Calculations on the CH₃CH₂I* → CH₂CH₂I* + H* step on the (0001) facet of Ru precovered with 1.3 COD per nm² (1.59 nm² cell, cod: 1,5-cyclooctadiene) with harmonic transition-state theory on rev-vdW-DF2 (remark: this method missed its lab check on clean surfaces' barriers; any barrier to entering the layer is left out; the saddle is mainly another motion than the bond's breaking; may be too fast, as any rise to the separated fragments isn't counted; a reactant or product has no intact minimum; further bonds break past the saddle) yield a log10 γ (reaction probability per gas-phase collision with the surface, no blocking by the layer, 300 °C) of 0.0. With harmonic transition-state theory on optB88-vdW//rev-vdW-DF2, we obtain for Ir(CH₂CHCH₂)₃* dissociation to Ir(CH₂CHCH₂)₂(CH₂CHCH)* + H* on O/Ir(111) with 7.4 O atoms/nm² (1.61 nm² cell) (remark: the same calculation in rev-vdW-DF2 missed its lab check on clean surfaces' barriers; the barrier may be too low, as DFT didn't follow the whole path; any barrier to entering the layer is left out; may be too fast, as any rise to the separated fragments isn't counted) a log10 γ (reaction probability per gas-phase collision with the surface, no blocking by the layer, 300 °C) of -0.4. With harmonic transition-state theory on optB88-vdW//rev-vdW-DF2, we obtain for the reaction Mo((CH3)3CN)2Cl2* → Mo((CH3)3CN)2Cl* + Cl* on Mo(110) precovered with 3.4 C2H5 per nm² (1.75 nm² cell) (remark: the same calculation in rev-vdW-DF2 missed its lab check on clean surfaces' barriers; the saddle has no imaginary mode on a rigid slab; may be too fast, as any rise to the separated fragments isn't counted) a log10 γ (reaction probability per gas-phase collision with the surface, no blocking by the layer, 300 °C) of 0.0. Calculations on scission of Si₃H₈* into SiH₃SiH₂* and SiH₃* on Si-terminated MoSi₂ (112) in its tetragonal form, precovered with 5.6 I atoms per nm² (1.24 nm² cell) with harmonic transition-state theory on rev-vdW-DF2 (remark: this method missed its lab check on clean surfaces' barriers; the barrier may be far too high, as the path may not begin at the reactant's lowest pose; the surface itself rearranges; the layer rearranges into a higher form than its reference, and a lower one may exist; the search may have missed a lower arrangement of the layer; only an estimate, as no saddle converged) yield a log10 γ (reaction probability per gas-phase collision with the surface, no blocking by the layer, 300 °C) of -24.8. Calculations on the reaction Cu(dmap)2* → Cu(CH3N(CH3)CH2CH(CH2)O)(dmap)* + H* on Al-terminated θ-CuAl2(001) precovered with 16.4 H per nm² (1.83 nm² cell, dmap: 1-dimethylamino-2-propoxide) with harmonic transition-state theory on r2SCAN+rVV10//rev-vdW-DF2 (remark: the same calculation in rev-vdW-DF2 missed its lab check on clean surfaces' barriers; the barrier may be far too high, as the path may not begin at the reactant's lowest pose; the surface itself rearranges; the layer rearranges into a higher form than its reference, and a lower one may exist; may include a further rebuilding of the surface; may be too fast, as any rise to the separated fragments isn't counted) yield a log10 γ (reaction probability per gas-phase collision with the surface, no blocking by the layer, 300 °C) of -1.4. Calculations on the step HCOOH* → HCOO* + H* on hfac-precovered Rh(211) (1.7 hfac/nm²) (1.78 nm² cell, hfac: hexafluoroacetylacetonate) with harmonic transition-state theory on optB88-vdW//rev-vdW-DF2 (remark: the same calculation in rev-vdW-DF2 missed its lab check on clean surfaces' barriers; the layer has a lower arrangement that the search missed; the search may have missed a lower arrangement of the layer; any barrier to entering the layer is left out) yield a log10 γ (reaction probability per gas-phase collision with the surface, no blocking by the layer, 300 °C) of 0.0.